Computed values

VNi2Ga in P4/mmm, (110) surface, 5.6 Å film / r2SCAN meta-GGA / density of states within about 0.2 eV of the Fermi level 0.941 states/eV per atom
SrPtAuSn2 in P4/nmm, (100) surface plane, slab thickness = 7.0 Å / TASK (remark: doubtful) / density of states within about 0.2 eV of the Fermi level 0.420 states/eV per atom